Task: estimate the r2SCAN+U result for neutral Vac_Co in Mg₁₄CoMnO₁₆ (P4/mmm) (Co-rich conditions).
Answer: formation energy 1.6 eV

Q: What does r2SCAN give for the (101) ordered CuIn₀.₅Al₀.₅S₂ surface (I-4) (outermost layer Cu, subsurface S, from the bulk band edges)?
A: The E_vac − E_VBM is 5.4 eV.

Q: What does HSE06 give for N_Te in lanthanum oxytelluride (I4/mmm)?
A: The (+1/-1) defect level above the top of the valence band is 1.84 eV and the (+1/-1) defect level below the bottom of the conduction band is 0.94 eV.

Task: estimate the r2SCAN result for the (110) Ca₂RhCuIn surface (Imm2) (outermost layer In, subsurface Ca).
Answer: work function φ 3.6 eV

Task: estimate the r2SCAN with HSE06 band edges result for Vac_O in lithium calcium germanate (I-42m) (remark: further charges may be stable).
Answer: emission bandwidth at 300 K for electron capture by a center of charge +1 0.73 eV

Q: What does r2SCAN+U give for the (10-1) surface of AgVP2O7 (P21/c) (ending in O (out of PO) over O, P (out of PO), O, O, P, 3 O, AgV, AgV, 3 O, P, O, O and PO, from the bulk band edges)?
A: The E_vac − E_VBM is 6.8 eV.

Q: What does r2SCAN give for the (10-10) Cr₃N₂ surface (R-3c) (outermost layer half a layer of Cr₃N₂, subsurface Cr₃N₂)?
A: The γ_surf is 1.9 J/m2.

Q: What does HSE06 give for a random solid solution of Sn₀.₇₆₂Pt₀.₂₃₈Se₂ (P-3m1)?
A: The calculated VBM–CBM gap is 1.3 eV.

Task: estimate the HSE06 result for Zr on Sc's site in wolframite-type ScNbO4 (P2/c) (remark: further charges may be stable).
Answer: (+1/0) defect level above the top of the valence band 4.45 eV and (+1/0) defect level below the bottom of the conduction band 0.76 eV

Task: estimate the r2SCAN with HSE06 band edges result for interstitial H in Ba2Hf3O8 (C2/m).
Answer: (+1/-1) defect level above the top of the valence band 3.78 eV and (+1/-1) defect level below the bottom of the conduction band 1.92 eV

Task: estimate the r2SCAN+rVV10 result for a random solid solution of CdTe₀.₂₅₇Se₀.₇₄₃ (F-43m).
Answer: ΔH_f -0.7 eV/atom

Task: estimate the r2SCAN with HSE06 band edges result for Er on Cu's site in Cu2ZnSnS4 (Pmn21) (in the growth that favours it most) (remark: further charges may be stable).
Answer: E_form at the VBM (q = +2) 1.07 eV, E_form at the VBM (q = +1) 1.94 eV and E_form at the VBM (q = 0) 2.29 eV

Q: What does DD-RSH-CAM give for Ni on Y's site in YOF (Pnma)?
A: The (+1/0) defect level above the top of the valence band is 0.48 eV, the (+1/0) defect level below the bottom of the conduction band is 8.03 eV, the (0/-1) defect level above the top of the valence band is 2.19 eV, the (0/-1) defect level below the bottom of the conduction band is 6.32 eV, the (-1/-2) defect level above the top of the valence band is 7.28 eV and the (-1/-2) defect level below the bottom of the conduction band is 1.23 eV.

Task: estimate the r2SCAN result for the (101) Cd₂OSe surface (I-42d) (outermost layer half a layer of Cd, subsurface Se).
Answer: scalar surface stress ½ Tr f (positive if tensile) 1.3 N/m

Task: estimate the r2SCAN+rVV10 result for BaSrIrCu (R3m).
Answer: calculated VBM–CBM gap 0.0 eV

Task: estimate the r2SCAN with HSE06 band edges result for Caᵢ in tricalcium tellurate (P2₁/c) (remark: further charges may be stable).
Answer: zero-phonon line for hole capture in charge state 0 3.44 eV, lattice reorganization energy λ (h⁺ capture, initial q = 0) 1.19 eV, average phonon energy ⟨ħω⟩ for hole trapping at a defect of charge 0 65 meV, HR factor S, lower limit (h⁺ capture, charge state 0) 18.4, classical barrier height E_b for nonradiative h⁺ capture at q = 0 1.07 eV and luminescence band maximum for radiative capture of a hole by the defect with charge 0 2.25 eV

Task: estimate the HSE06 result for Mg on Cu's site in BaYCuTe2Se (Cmcm).
Answer: (+1/0) defect level above the top of the valence band 1.24 eV and (+1/0) defect level below the bottom of the conduction band 0.03 eV

Q: What does r2SCAN+rVV10 with HSE06 band edges give for Sn_Mg in MgBeSn₂As₄ (I-4) (in the growth environment that most promotes this defect) (remark: further charges may be stable)?
A: The E_form at the VBM (q = +2) is -0.80 eV and the E_form at the VBM (q = +1) is 0.32 eV.

Q: What does r2SCAN+U give for the (011) MnGe₂F₆ surface (P2₁/c) (outermost layer half a layer of F, subsurface Ge, half a layer of F and GeF, from the bulk band edges)?
A: The electron affinity χ is 2.4 eV.

Q: What does r2SCAN give for the (10-10) La₃MgAlS₇ surface (P6₃) (outermost layer half a layer of Mg, subsurface S, from the bulk band edges)?
A: The E_vac − E_VBM is 5.1 eV.

Q: What does HSE06 give for the (001) surface of La2CuScTe5 (Cmc21) (ending in half a plane of La over Te, from the bulk band edges)?
A: The E_vac − E_VBM is 4.2 eV.

Q: What does r2SCAN+rVV10 with HSE06 band edges give for Alᵢ in Ba₃Al₃As₅ (R-3c) (in the growth environment that most promotes this defect)?
A: The E_form at the VBM (q = +3) is -0.33 eV, the E_form at the VBM (q = +2) is 0.12 eV, the E_form at the VBM (q = +1) is 0.70 eV and the E_form at the VBM (q = 0) is 2.08 eV.

Q: What does r2SCAN give for the (171) La₂Sn₅ surface (Cmmm) (outermost layer La₂Sn₅, subsurface La₂Sn₅)?
A: The scalar surface stress ½ Tr f (positive if tensile) is 0.4 N/m.

Q: What does r2SCAN give for the (011) ScGa₂ surface (Imma) (outermost layer Ga, subsurface ScGa)?
A: The scalar surface stress ½ Tr f (positive if tensile) is 0.9 N/m.